{"formula": "hexagonal LuAgSi", "sg": "P-62m, #189", "case": "sheared by +1.12% between the [1-100] and [11-20] axes", "xc": "MACE-MPA-0 (machine-learned potential)", "E_strained − E_unstrained [meV per atom]": 0.420, "shear stress [GPa]": 0.627}
{"formula": "tetragonal Ca5PdAg4", "sg": "P4/mmm, #123", "xc": "DFT (PBEsol)", "N(E) within ~0.2 eV of E_F [states/eV per atom]": 0.594}
{"formula": "tetragonal CuGa2PS2", "sg": "I-4m2, #119", "xc": "DFT (LDA)", "elastic modulus C13 [GPa]": 72.84, "elastic modulus C33 [GPa]": 131.1, "elastic modulus C44 [GPa]": 57.84, "VRH Poisson's ratio": 0.293, "polycrystalline longitudinal sound velocity [km/s]": 5.834, "isotropic aggregate V_S [km/s]": 3.156}
{"formula": "AuHg2GaTe4", "sg": "I-42m", "xc": "PET-OMat-S (machine-learned potential)", "wavenumber of the lowest-lying optical phonon at the Brillouin zone centre (negative if imaginary) [1/cm]": 22.04}
{"formula": "cubic MoAlF6", "sg": "Fm-3m, #225", "xc": "DFT (r2SCAN)", "V/N [Å³/atom]": 14}
{"formula": "monoclinic TaSn2S2Se4", "sg": "Cm, #8", "xc": "r2SCAN+D3(BJ)", "bulk modulus B_0 [GPa]": 33}
{"formula": "tetragonal Fe6CoSi", "sg": "P4/mmm, #123", "case": "(110) in-plane biaxial strain of +0.5%", "xc": "PBEsol+DMFT", "largest long-lived d-shell local moment in the paramagnetic state [μ_B]": 2.110, "maximum equal-time d-shell moment [μ_B]": 2.466}
{"formula": "monoclinic MgCd5Se3Te3", "sg": "Pm, #6", "xc": "SevenNet-0 (machine-learned potential)", "V/N [Å³/atom]": 33}
{"formula": "tetragonal PrTiGe", "sg": "P4/nmm, #129", "case": "(100) in-plane biaxial strain of +1.6%", "xc": "DFT (PBEsol)", "largest on-site spin moment [μ_B]": 2.068, "E_strained − E_unstrained [meV per atom]": -3.931, "average in-plane stress (tensile positive) [GPa]": 1.609}
{"formula": "monoclinic In2Cu2Hf2Se5S", "sg": "Pm, #6", "case": "ε_[100] = +1.5%, uniaxial", "xc": "MACE-MPA-0 (machine-learned potential)", "V/N [Å³/atom]": 25}
{"formula": "CuAl2PTe2", "sg": "I-4m2", "xc": "PET-MAD-S 1.6+D3(BJ) (machine-learned potential)", "V/N [Å³/atom]": 24}
{"formula": "tetragonal Ba2MnMoO6", "sg": "P4/mmm, #123", "xc": "PBEsol+DMFT", "largest long-lived d-shell local moment in the paramagnetic state [μ_B]": 4.103, "maximum equal-time d-shell moment [μ_B]": 4.193}
{"formula": "orthorhombic CTe2", "sg": "Pbcn, #60", "xc": "r2SCAN+rVV10", "theoretical minimum direct energy gap [eV]": 0.982}
{"formula": "Mg3La3IrPd2", "sg": "P-62m", "xc": "hybrid DFT (HSE06)", "remark": "doubtful: it includes the strain energy of another functional's geometry", "ΔH_f [eV atom⁻¹]": -0.7}
{"formula": "rhombohedral LiSbO3", "sg": "R-3c, #167", "xc": "hybrid DFT (HSE06)", "theoretical E_g [eV]": 3.8}
{"formula": "rhombohedral KAg2PCl6", "sg": "R3, #146", "xc": "DFT (r2SCAN)", "electron effective mass [mₑ]": 1.66}
{"formula": "C22H19NOSe", "sg": "P1", "case": "at 3 GPa", "xc": "HISS", "theoretical E_g [eV]": 3.3}
{"formula": "trigonal RbCaSbBr6", "sg": "P312, #149", "xc": "DFT (PBEsol)", "V/N [Å³/atom]": 38}
{"formula": "CoSn4", "sg": "P4/nbm", "xc": "hybrid DFT (HSE06)", "remark": "doubtful", "N(E) within ~0.2 eV of E_F [states/eV per atom]": 0.241}
{"formula": "PtNi3Cu2", "sg": "P-3m1", "xc": "hybrid DFT (HSE06)", "magnetic moment per atom [μB/atom]": 0.5}
{"formula": "tetragonal MnF2", "sg": "P4/nbm, #125", "xc": "DFT (r2SCAN)", "magnetic moment per atom [μB/atom]": 0.0}
{"formula": "orthorhombic Sr4AuZn3", "sg": "Pmm2, #25", "case": "-3% biaxial strain in (001), no Poisson relaxation", "xc": "r2SCAN+D4+SOC", "N(E) within ~0.2 eV of E_F [states/eV per atom]": 0.712}
{"formula": "orthorhombic Bi2GeO5", "sg": "Cmc2_1, #36", "case": "(100) in-plane biaxial strain of -1%", "xc": "PET-OMAD-S (machine-learned potential)", "E_strained − E_unstrained [meV per atom]": 0.838, "average in-plane stress (tensile positive) [GPa]": -0.995}
{"formula": "orthorhombic TiSe", "sg": "Pnma, #62", "xc": "LAK", "N(E) within ~0.2 eV of E_F [states/eV per atom]": 0.501}
{"formula": "monoclinic Sr2AgTl", "sg": "P2_1/m, #11", "xc": "hybrid DFT (HSE06)", "ΔH_f [eV atom⁻¹]": -0.3}
{"formula": "monoclinic C16H12O2", "sg": "P2_1, #4", "xc": "SevenNet-l3i5+D3(BJ) (machine-learned potential)", "ΔH_f [eV atom⁻¹]": -0.1}
{"formula": "Ti5Al2C3 MAX phase", "case": "(11-20) in-plane biaxial strain of +1%", "xc": "r2SCAN+rVV10", "N(E) within ~0.2 eV of E_F [states/eV per atom]": 0.320}
{"formula": "tetragonal RhNi3Cu4", "sg": "I4/mmm, #139", "case": "pressure: 15 GPa", "xc": "DFT (LDA)", "theoretical E_g [eV]": 0.0}
{"formula": "tetragonal Ca3BiClBr2", "sg": "P4/mmm, #123", "xc": "DFT (r2SCAN)", "V/N [Å³/atom]": 33}
{"formula": "WPd7", "sg": "I4/mmm", "xc": "PET-MAD-S 1.6 (machine-learned potential)", "V/N [Å³/atom]": 15}
{"formula": "trigonal Hf2Ni12Si7", "sg": "P-3, #147", "xc": "MACE-MPA-0 (machine-learned potential)", "V/N [Å³/atom]": 12}
{"formula": "trigonal Li2AgF3", "sg": "P-3m1, #164", "case": "pressure: 4.5 GPa", "xc": "LAK", "m_h* (harmonic average over directions) [mₑ]": 2.752, "optical transition energy (median) [eV]": 10.96}